Q: What does HSE06 hybrid DFT give for RbTaO3 (space group #148) (on the lattice of KTaO3)?
A: The mean nearest-neighbour (NN) spacing is 2.084 Å and the average Rb-site bond length (6 nearest neighbors) is 2.785 Å.

Q: What does r2SCAN meta-GGA give for Sr2ScNbO6 (space group #225) (on the lattice of Sr2AlNbO6)?
A: The mean nearest-neighbour (NN) spacing is 2.091 Å and the average Sc-site bond length (6 nearest neighbors) is 1.975 Å.

Q: What does HSE06 hybrid DFT give for WO3 (space group #60) (at 9 GPa) (remark: doubtful: two programs disagree under PBEsol)?
A: The mean nearest-neighbour (NN) spacing is 1.775 Å, the minimum first-shell coordination distance d_min of W is 1.749 Å and the longest W–neighbour distance in the first coordination sphere is 2.089 Å.

Task: estimate the r2SCAN meta-GGA result for FeRh2In (space group #166) (+2% biaxial strain in the (0001) plane, other dimensions held) (remark: not the ground state).
Answer: mean nearest-neighbour (NN) spacing 2.691 Å, minimum first-shell coordination distance d_min of In 2.695 Å and longest In–neighbour distance in the first coordination sphere 2.733 Å